DFT results

[r2SCAN+rVV10] a free-standing (010) film of 6 cation layers cut from polar orthorhombic (Pca21) ZrO2, polar axis c, with 2 HF taken up on each face per 27 Å² cell (remark: not checked against measurements): surface stress σs parallel to the 5.08 Å side of the cell (+ tensile, − compressive) = 0.99 N/m, surface stress f⊥ (perpendicular to the 5.08 Å cell edge, positive for tension) = 1.88 N/m, surface shear stress magnitude along the 5.08 Å cell vector = 0.08 N/m